- C9H11N3O2S (P-1): r²SCAN+rVV10 nearest-neighbour bond length d(C–S) 1.69 Å
- CrRhAl2 (Fm-3m): r2SCAN meta-GGA average Bader charge of Cr 0.06 e, average Bader charge of Rh -3.29 e, average Bader charge of Al 1.62 e
- La4C5 (Pbam): r2SCAN meta-GGA imaginary dielectric function ε_2 (interband only) at 3 eV 5.5, imaginary dielectric function ε_2 (interband only) at 5 eV 5.6
- CaCo4Sn2Ge4 (I-42m): r2SCAN meta-GGA imaginary dielectric function ε_2 (interband only) at 3 eV 18, imaginary dielectric function ε_2 (interband only) at 5 eV 11